First-principles data

When solid Mo(C5H5)(allyl)(CO)2 (molecular crystal, P21/c, Z = 8 per primitive cell, hypothetical packing taken from the Cr analogue, ordered model of a disordered structure) is calculated with r2SCAN+rVV10//rev-vdW-DF2 (remark: the same calculation in rev-vdW-DF2 missed its lab check on differences between like compounds), the ΔE_sub (static, no vibrations) is 99.0 kJ mol⁻¹ and the Δ_subH at 298 K (approximated by static Δ_subE − 2RT) is 94.0 kJ mol⁻¹.